DFT results

rigid-ion Morse (force field) run on TiGeO4 (I-4m2), -1.2% biaxial strain in the (110) plane finished: E_strain = 3.528 meV/atom, mean in-plane stress (negative in compression) = -4.425 GPa
DFT (r2SCAN) run on ScGe2InSe5 (P3m1), on the lattice of ScGe2BiSe5 finished: density of states within about 0.2 eV of the Fermi energy = 0.305 states/eV per atom
MACE-MPA-0 (machine-learned potential) run on AlGa2N2P (P3m1) finished: compression modulus = 111 GPa
DFT (PBEsol) run on IrMoV2 (Fm-3m) finished: free-carrier plasma energy averaged over all directions = 4.680 eV, ⟨ρλ⟩ (orientational average) = 7.964 10⁻¹⁶ Ω m², polycrystalline Poisson's ratio ν (Hill average) = 0.308, polycrystalline P-wave velocity = 6.073 km/s, transverse wave speed cT in a polycrystalline solid = 3.198 km/s, Debye temperature ΘD from the average sound velocity = 445.4 K
DFT (PBEsol) run on HfVP (P-62m) finished: transverse wave speed cT in a polycrystalline solid = 3.292 km/s, Debye temperature ΘD from the average sound velocity = 445.5 K
DFT (PBEsol) run on Sc2OS (R-3m) finished: lowest optical-branch frequency at the BZ center (negative for an imaginary mode) = 216.8 cm⁻¹
DFT (r2SCAN) run on Sr2PdPtSb2 (Pc), on the lattice of Sr2PdPtAs2 finished: density of states within about 0.4 eV of the Fermi energy = 0.372 states/eV per atom
SOGGA11 run on Ag3PS4 (P-43m), biaxially strained by +0.5% in the (111) plane finished: lowest optical-branch frequency at the BZ center (negative for an imaginary mode) = 18.96 cm⁻¹